formula, symmetry, functional, shear modulus G [GPa], elastic modulus (E) [GPa], ν, calculated density [g/cc], bulk modulus B [GPa], universal elastic anisotropy (AU), expt.
YSi₃, Cmcm, r2SCAN, 65.4, 158, 0.21, 3.78, 90.6, 0.15, -
Ni2ZnGa, P4/mmm, r2SCAN, 40.0, 111, 0.39, 8.92, 173, 29, -
ilmenite-type lithium metaarsenate, -, r2SCAN, 53.3, 137, 0.28, 4.54, 88.5, 5.8, "LiAsO3 (C2/c): density = 3.66 g/cm³ (single crystal, pycnometry)"
SrLa₂Zn₆, P6/mmm, r2SCAN, 16.0, 43.3, 0.36, 6.00, 47.0, 1.5, -
BaAgScTe₃, P2₁/m, r2SCAN+rVV10, 19.4, 49.8, 0.29, 6.01, 36.6, 1.9, -
Sc6C2O3N, C2/m, r2SCAN, 137, 329, 0.20, 4.22, 184, 0.03, -
Mg₄PtCu₂, R3̄m, r2SCAN, 34.4, 88.7, 0.29, 5.83, 70.0, 0.20, -
C₁₀H₉NO₄, P1̄, r2SCAN+rVV10, 6.5, 17.1, 0.32, 1.57, 13.4, 7.9, -
Ti2CrIr, P4/mmm, r2SCAN, 105, 264, 0.26, 9.80, 187, 0.01, -
C₂₁H₃₀AuF₆Sb, R3, r2SCAN+rVV10, 3.6, 10.1, 0.38, 2.35, 14.2, 4.5, -
VPt₆Ag, P4/mmm, r2SCAN, 83.2, 224, 0.34, 18.2, 237, 0.27, -
Sc₂TiRh₃, Cmmm, r2SCAN, 26.5, 75.3, 0.42, 7.73, 158, 21, -